With DFT (r2SCAN), we obtain for a Zr_Sc center (site 2 of 2) in GeS3Sc6Se2 (space group C2/m) (1 in 18) a DOS within ~0.4 eV of E_F of 0.437 states/eV per atom.

Calculations on a F_O center (next to 2 W) in O4TiW (space group Pmc2_1) (1 in 16) with MS-PBEl (remark: doubtful: the average over energy may be far from the value at the Fermi level itself, and can even change the other way) yield a DOS within ~0.4 eV of E_F of 0.329 states/eV per atom.